First-principles data

Ag3Al5 (P2/m), neutral Ag-on-Al antisite (next to 3 Ag and 9 Al), 32-atom cell, Ag-rich; HSE06 (remark: doubtful: it includes the strain energy of another functional's geometry); formation energy E_f 0.1 eV
ScAu2AgGa2 (P-3m1), (11-20) surface, 8.9 Å film; r²SCAN; average nearest-neighbor distance ⟨d_NN⟩ 2.674 Å; geometric slab thickness excluding atomic radii 6.959 Å; minimum distance between any two atoms 2.550 Å
monoclinic Pt₃Ni₅ (C2/m, monoclinic); HSE06 (remark: doubtful: the cells may be in different spin or electronic states, so their differences needn't come from the stated change); density of states within about 0.4 eV of the Fermi energy 0.344 states/eV per atom; degree of spin polarisation around E_F -24.21 %; maximum site-projected spin moment 1.179 Bohr magnetons
tetragonal Hf₃Mn₂Ag (P4/mmm, tetragonal), (110) surface plane, 8.8-Å-thick slab; v2-sregTM; work function 4.3 eV
Fe2Pd12ZnHg (I4/mmm); PET-OMat-S (machine-learned potential); E_f -0.2 eV per atom
orthorhombic HgB₄O₇ (Pmn2₁, orthorhombic), neutral vacancy on the O sublattice (site 1 of 4), simulation box of 48 atoms; r²SCAN+rVV10; theoretical largest energy gap near the Fermi level 2.215 eV; theoretical energy separation between the highest filled and lowest empty states 0.000 eV
YSc6InN8 (R3m), neutral N vacancy (site 8 of 8), 48-atom cell, from the pure elements; r²SCAN; formation energy E_f 3.7 eV
tetragonal La₂Pt₃InGe₄ (P4̄m2, tetragonal), neutral Ge on the Pt site (5-fold site), pure-element reservoirs, 30-atom supercell; AM05 (remark: doubtful: it includes the strain energy of another functional's geometry); formation energy E_f 1.7 eV
monoclinic ordered Hg₀.₁₂₅Zn₀.₈₇₅S (Cm, monoclinic), neutral vacancy on the Zn sublattice (site 4 of 7), pure-element reservoirs, 32-atom supercell; PBEsol; formation energy E_f 4.0 eV
monoclinic Ag₂CdSiS₃Se (Cm, monoclinic), substitutional As on the Se site, sublattice concentration 1/4; HSE06; theoretical energy separation between the highest filled and lowest empty states 0.900 eV; total spin magnetic moment of the cell 1 Bohr magnetons; maximum site-projected spin moment 0.297 Bohr magnetons
orthorhombic ordered Hf₁.₅Ti₄.₅Ga₂N (Fmmm, orthorhombic); r²SCAN; density 7.494 g/cm^3; average nearest-neighbor distance ⟨d_NN⟩ 2.407 Å; lattice constant a 8.162 Å; b-axis lattice constant 8.705 Å; unit-cell parameter c 15.88 Å; ⟨d_NN⟩ for Ti 2.317 Å
rhombohedral Sc₄AgIn₂Ga (R3̄m, rhombohedral), (101̄0) surface plane, 5.6-Å-thick slab; PBEsol; density of states within about 0.2 eV of the Fermi energy 1.208 states/eV per atom
tetragonal Ti₃Ni₂Al (P4/mmm, tetragonal); MACE-MPA-0 (machine-learned potential); cell volume per atom 15 Å^3/atom
rhombohedral YFeGe₂ (R3̄m, rhombohedral); HSE06 (remark: not the ground state); density of states within about 0.2 eV of the Fermi energy 0.315 states/eV per atom; degree of spin polarisation around E_F -28.16 %; maximum site-projected spin moment 2.297 Bohr magnetons
LiFeTi2O6 (R3); r²SCAN (remark: not the ground state); maximum site-projected spin moment 4.017 Bohr magnetons
orthorhombic TlGaO₂ (Ima2, orthorhombic), neutral Ar at an interstitial site, pure-element reservoirs, 32-atom supercell; r²SCAN+rVV10; formation energy E_f 3.9 eV